DFT results

With LDA, we obtain for ordered GaSe0.75S1.25 [P1, triclinic] (-2.4% biaxial strain in the (001) plane) a computed smallest direct gap of 1.053 eV.
Calculations on Cu2AgPSe4 [I-42m, tetragonal] with r²SCANh yield a computed smallest direct gap of 1.271 eV.
With HSE06, we obtain for Sb4AlNAs4 [I-4, tetragonal] (remark: doubtful) a computed smallest direct gap of 0.559 eV.
Calculations on Na2GeBr2Cl2 [Cmmm, orthorhombic] with PBEsol yield a computed smallest direct gap of 2.940 eV.
With HSE06, we obtain for ordered Cs0.5Rb0.5AsF4 [C2, monoclinic] a computed smallest direct gap of 6.263 eV.
With r²SCANh, we obtain for CaGeF6 [Fm-3m] (at 4 GPa) a computed smallest direct gap of 8.791 eV.
With HSE06, we obtain for RbI2 [I4/mmm, tetragonal] a computed smallest direct gap of 2.726 eV.
With CAM-B3LYP, we obtain for Ta2BaAs2O11 [R-3m, rhombohedral] (-1.2% biaxial strain in the (11-20) plane) a computed smallest direct gap of 7.606 eV.
With HSE06, we obtain for ordered Cd0.5Zn0.5S0.75Te0.25 [R3m, rhombohedral] a computed smallest direct gap of 0.519 eV.
Calculations on indium sulfide bromide (InSBr) [C2/m, monoclinic] with r²SCAN+D3(BJ) yield a computed smallest direct gap of 2.268 eV.
With r²SCAN+D3(BJ), we obtain for PtN2O2 [R-3m, rhombohedral] (at 3 GPa) a computed smallest direct gap of 2.677 eV.
With HSE06, we obtain for Zn3HgS4 [Cmmm] (remark: doubtful) a computed smallest direct gap of 0.738 eV.
With HSE06, we obtain for CaFr2H4 [I4/mmm, tetragonal] a computed smallest direct gap of 3.719 eV and a hole mass (harmonic mean over directions) of 0.872 m_e.
Calculations on ordered Ba0.5Sr0.5TaNS2 [I4mm, tetragonal] with HSE06 yield a computed smallest direct gap of 0.719 eV.
With DD-RSH-CAM, we obtain for solid hydrogen peroxide (HO) [P4_12_12, tetragonal] a computed smallest direct gap of 11.19 eV.
With r²SCANh, we obtain for aluminum monotelluride (AlTe) [R-3m, rhombohedral] a computed smallest direct gap of 2.484 eV.